Q: What does PBEsol + harmonic transition-state theory on rescaled r²SCAN geometries and vibrations give for interstitial nitrogen diffusion in TaSi₂ in P6₂22, No. 180 (in the fastest direction, within the (001) plane, under 1 bar of N2, as if the solution stayed dilute and no compound formed) (remark: not checked against measurements; a lower path may have been missed)?
A: The log₁₀ of the permeability Φ (atoms m⁻¹ s⁻¹) at 100 °C is -15.0, the log₁₀ of the permeability Φ (atoms m⁻¹ s⁻¹) at 400 °C is -0.6 and the log₁₀ of the permeability Φ (atoms m⁻¹ s⁻¹) at 800 °C is 6.3.

Q: What does r²SCAN+rVV10 give for the reaction Se-Se + HBr → Se-Br + H-Se of one molecule with one Se-Se bond in amorphous GeSe2 (at one 2.34 Å bond picked for a low transition state and for a low product, with the attacked Se bonded to 1 Se and 1 Ge, and the leaving Se to 1 Se and 1 Ge at an angle of 101° to the bond, at the transition state) (remark: a learned potential made the glass; other bonds change too; the highest of 2 saddles)?
A: The partial charge of the attacked selenium from Bader analysis is 0.12 e, the net atomic charge of the leaving Se from Bader analysis is -0.44 e, the Bader charge of the molecule-derived Br is -0.30 e and the QTAIM charge of the transferred H atom is 0.04 e.

Q: What does ωB97M-V//ωB97X-D3(BJ) give for the gas-phase dissociative ionization e⁻ + CoH(cod) → CoH + cod⁺ + 2 e⁻ (cod: 1,5-cyclooctadiene) (remark: not checked against measurements; a ground state's spin is unsure)?
A: The 0 K thermochemical limit for the reaction is 10.02 eV.

Q: What does r²SCAN+rVV10 give for the reaction O-Ta(OEt)4* + H2O → O-Ta(OH)(OEt)3* + EtOH (co-reactant's ligand exchange; following O-H* + Ta(OEt)5 → O-Ta(OEt)4* + EtOH; the grafted Ta is bonded to one O and one OH of the surface) on α-cristobalite SiO2(101) with 4.9 single silanols per nm² (1.63 nm² cell)?
A: The zero-point correction to the barrier height measured from the adsorbed reactants is -0.08 eV, the zero-point energy of the transition state relative to that of the isolated reactants is 0.03 eV, the ZPE contribution to the adsorption energy of the intact reactant is 0.11 eV and the zero-point energy correction to the reaction energy (separated reactants to separated products) is 0.03 eV.

Task: estimate the r²SCAN ΔSCF result for the Al_{Y}-Ge_{Y} complex in cubic Y₂O₃ (charge -1, on the Y site with 6 O at 2.25 to 2.33 Å and the Y site with 6 O at 2.28 Å, atom: Ge with 3 O at 1.90 to 2.04 Å, part of the defect) (remark: such values missed their lab check).
Answer: Ge 2p BE shift referenced to the germanium-on-yttrium defect with charge +1 -1.99 eV, initial-state term of ΔE_B(Ge 2p) (reference: Ge on the Y site, defect charge +1) -1.86 eV and final-state contribution to the Ge 2p core-level shift relative to Ge on the Y site in charge state +1 -0.13 eV

Task: estimate the optB88-vdW//rev-vdW-DF2 result for the reaction Ti(N(CH3)2)3(Cp)* → Ti(N(CH3)2)2(Cp)* + N(CH3)2* on Si-terminated C54-TiSi2(111) precovered with 8.8 Cl per nm² (1.82 nm² cell) (remark: the same calculation in rev-vdW-DF2 missed its lab check on clean surfaces' barriers; the surface itself rearranges; counts from the reactant's rearranged layer; the top may be too high, as its layer is in a higher form than the reactant's; may include a further rebuilding of the surface; any barrier to entering the layer is left out).
Answer: transition-state energy referenced to the vapor-phase reactant -0.04 eV

Task: estimate the transition-state theory with Eckart tunneling on ωB97M-V//ωB97X-D3(BJ) result for the gas-phase protolysis MoF6 + CH3C(O)OH → Mo(CH3C(O)O)F5 + HF (remark: this method missed its lab check on rates).
Answer: log₁₀ of the second-order rate constant (cm³ molecule⁻¹ s⁻¹) in the infinite-pressure limit at 100 °C -19.6, log₁₀ of the second-order rate constant (cm³ molecule⁻¹ s⁻¹) in the infinite-pressure limit at 200 °C -18.5, log₁₀ of the second-order rate constant (cm³ molecule⁻¹ s⁻¹) in the infinite-pressure limit at 300 °C -17.7 and log₁₀ of the second-order rate constant (cm³ molecule⁻¹ s⁻¹) in the infinite-pressure limit at 400 °C -17.2

Task: estimate the hybrid DFT (HSE06) result for As on N's site next to Zn on Ga's site in wurtzite GaN in P63mc (in its lowest form at each charge) (remark: not checked against measurements).
Answer: charge-state transition level (-1/0) referenced to the VBM 1.51 eV, pressure coefficient of the (0/-1) charge transition level with respect to the valence band edge 7 meV/GPa and pressure coefficient of E_C − ε(0/-1) 31 meV/GPa

Q: What does r²SCAN+rVV10 give for the reaction Al* + GaCl3(g) → [1 Ga in Al's place]* + AlCl3(g) at a top Al atom (originally bonded to 3 O) on clean α-Al₂O₃(0001) surface (1.37 nm² cell) (remark: not checked against measurements)?
A: The ΔE_conv is 1.12 eV.

Task: estimate the r²SCAN+rVV10//rev-vdW-DF2 result for SiH₃N(CH₃)₂ on Si-terminated tetragonal MoSi₂(112) with 8.1 CO nm⁻² preadsorbed (1.24 nm² cell) (remark: the same calculation in rev-vdW-DF2 missed its lab check on clean surfaces; the surface itself rearranges; the layer rearranges into a lower form than its reference; the layer has a lower arrangement that the search missed; may include a further rebuilding of the surface).
Answer: E_ads (negative if bound) -0.41 eV

Task: estimate the transition-state theory on RPBE result for an isolated Ta adatom on Al(111) under 1.5% biaxial compressive strain (remark: not checked against measurements; the prefactor is assumed, and may be tenfold off; only a scale, as the barrier is under 3 kT).
Answer: hopping rate per path in the easiest direction at 250 °C 1.2e+12 s⁻¹ and hopping rate per path in the easiest direction at 400 °C 2.6e+12 s⁻¹

Task: estimate the LAK ΔSCF on r²SCAN geometries result for an O atom (bonded to 1 Al at 1.84 Å and 2 Hf at 2.07 to 2.19 Å; bonded to the added Al; 2.2 Å into the monoclinic HfO2(010) from the electrode's outer plane) at Al on Ti's site (0.4 Å outside the electrode's outer plane) in a stack of monoclinic HfO2(010) between TiN(001) electrodes (remark: atoms' shifts narrowly missed their lab check; one small model of the interface; the stack has a lower, rebuilt form).
Answer: O 1s core-level shift relative to the same atom in the defect-free structure 0.39 eV

Task: estimate the r²SCAN on r²SCAN+rVV10 geometries result for a C atom (in C5HF6O2; bonded to O and 2 C; one of 2 alike) of reacted hexafluoroacetylacetone (enol) (split into C5HF6O2 (on Mg) and H (on O)) on pristine MgO (100) facet (coverage 0.71 per nm²) (remark: other products may be lower; less sure, as electrons probably drifted into a level that the hole pulls down).
Answer: Bader charge of C with the core hole (hole charge included) -0.21 e and Bader electron gain ΔN of the adsorbate in response to core ionization (overestimates the transferred charge) 0.32

Task: estimate the HSE06 on r²SCAN geometries result for an H atom (neighbours Zn at 1.66 Å (which has 3 O), Zn at 1.67 Å (3 O); nearest O at 2.72 and 2.85 Å) at an O vacancy holding one H (charge 0; as H on metal; the missing O was bonded to 4 Zn; nearest metals Zn at 1.9 Å, Zn at 2.1 Å, Zn at 2.1 Å, Zn at 2.7 Å and Zn at 3.3 Å) in non-crystalline In-Zn oxide of metal composition In:Zn = 1:3 (remark: not checked against measurements; a learned potential made the glass; the structure isn't a minimum in HSE06; it may ionize in a larger cell; this form is never the stable one in HSE06).
Answer: one-third of the trace of the ¹H hyperfine tensor 6.0 MHz, smallest-magnitude principal value of the ¹H hyperfine tensor 5.2 MHz, ¹H A-tensor principal value (middle by absolute value) 5.5 MHz and ¹H hyperfine coupling tensor principal component (largest in magnitude) 7.3 MHz

Q: What does rev-vdW-DF2 give for the band of the In-N stretch of N bonded to two C and In (mixed with the skeletal bend at N bonded to two C and In; one mode per cell) at the reacting site after the step SiMe3(NMe2) → SiMe3* + NMe2* on bare InP(110) (1.5 nm² cell) (remark: not checked against measurements; the product may have lower forms)?
A: The IR intensity per cell with the field normal to the surface is 1.4 km/mol.

Q: What does PW6B95-D3(BJ)//ωB97X-D3(BJ) give for the product complex of the gas-phase ligand exchange RhF6 + SiH3N(CH3)2 → Rh(N(CH3)2)F5 + SiH3F (quartet) (remark: not checked against measurements)?
A: The enthalpy relative to the separated reactants at 298 K is -364.1 kJ mol⁻¹.

Q: What does ωB97M-V/SMD//B3LYP-D4 give for the intermediate in the aqueous cleavage of the Si-H bond of Si-H on the dimer of a nine-atom cage cut from Si(100) and capped with H (a cluster model of silicon) by F⁻ with NH4⁺ (3 further explicit waters, etchant at 1 mol/L, its parts already together, associative path; at this point: adduct)?
A: The Wiberg bond index of the Si–H bond to the leaving group is 0.91, the intrinsic atomic orbital partial charge on the central silicon atom is 0.34 e, the IAO partial charge of the leaving hydrogen atom is -0.13 e and the Wiberg bond index of the newly formed Si–F bond is 0.23.

Q: What does DFT (r2SCAN) give for cleavage fracture on a (111) plane decorated with Bi_Cu substitutional defects in Cu in Fm3̄m, No. 225 (6.03 Bi per nm² or 1 per 3 primitive cells of the plane, neutral cell, cut between atomic planes 2.06 Å apart) (remark: this method missed its lab check; the guests by themselves already part the crystal)?
A: The segregation energy per Bi atom from the bulk to the relaxed fracture surface (negative for an embrittler) is -2.22 eV and the relative change in relaxed W_sep vs. the pure crystal is -68.0 %.

Q: What does r²SCAN+rVV10 give for SiMe4 adsorbed on chlorinated rutile TiO2(110), with 2.6 terminal Cl and 2.6 bridging Cl per nm² (coverage 0.87 per nm², reacted: split into SiC2H6 (on Cl and O) and C2H6 (unbound), 2 Si-C bonds opened and 1 C-C bond formed) (remark: not checked against measurements; depends on the slab's thickness; other products may be lower)?
A: The E_ads for reactive adsorption from the gas phase (negative if exothermic) is -1.21 eV.

Q: What does binary-encounter-Bethe (BEB) theory on G0W0 levels//ωB97X-D3(BJ) give for gaseous Ti(vinyl)(NMe2)3 (name: tris(dimethylamido)(vinyl)titanium) (remark: not checked against measurements)?
A: The peak total electron-impact ionisation cross-section is 36.6 Å² and the peak position of the electron-impact ionization cross section is 72 eV.

Q: What does rev-vdW-DF2 give for the reaction Si2H6* → 2 SiH3* on Si-terminated tetragonal WSi2(112) precovered with 4.0 N(CH3)2 per nm² (1.24 nm² cell) (remark: DFT didn't follow the whole path)?
A: The r‡(Si–Si), breaking bond is 2.54 Å, the imaginary frequency of the transition state (magnitude, rigid slab) is 153 cm-1, the total net Bader charge of the adsorbed species in the TS geometry is -0.05 e and the ZPE correction to the forward barrier is 0.02 eV.

Q: What does DFT (r2SCAN) give for an O atom (bonded to 4 Zn; 3.06 Å from the defect) (the lower in shift of 2 such) at an O vacancy holding one H (charge -1; as H on metal; the missing O was bonded to 2 In and 2 Zn; nearest metals Zn at 1.8 Å, Zn at 2.0 Å, In at 2.3 Å, In at 2.7 Å and Zn at 3.4 Å) in non-crystalline In-Zn oxide of metal composition In:Zn = 1:5 (remark: not checked against measurements; a learned potential made the glass; it may ionize in a larger cell; metals trap two of the electrons, and in HSE06 such forms are almost never as stable as charge +1; without the cell's charged background, about 0.2 eV higher per unit of positive charge; with the core hole its sign may differ)?
A: The O 1s binding energy shift in the initial-state approximation, relative to the O mean in the pristine film is 0.12 eV and the O 1s binding energy shift in the initial-state approximation, relative to the same atom without the defect is 0.04 eV.

Task: estimate the DFT (r2SCAN) result for Rh interstitial in a-GeO₂ (charge 0, mean over cells' lowest sites) (remark: a learned potential made the glass).
Answer: Bader charge on the Rh atom 0.54 e and net spin moment 1 Bohr magnetons

Q: What does r²SCAN ΔSCF on r²SCAN+rVV10 geometries give for a surface Si atom (bonded to 3 Si, and to Si of the adsorbate; 1.9 Å below the adsorbate-free surface's top heavy atom) beside reacted SiCl2 (turned into Cl3Si (with Cl from the slab, on Si)) on Cl/Si(100)-(2×1) (1 ML, one Cl per dimer atom) (coverage 0.85 per nm²) (remark: its lab check passed, but had no case like this; other products may be lower)?
A: The Si 2p3/2 binding energy (referenced to the vacuum level of the adsorbate-free surface, calibrated to one measured line) is 105.07 eV, the Si 2p3/2 binding energy shift relative to the substrate peak is 0.14 eV, the Si 2p3/2 XPS shift due to initial-state effects, measured from the substrate's own peak is 0.06 eV and the screening component of the substrate-referenced silicon 2p3/2 binding-energy shift is 0.08 eV.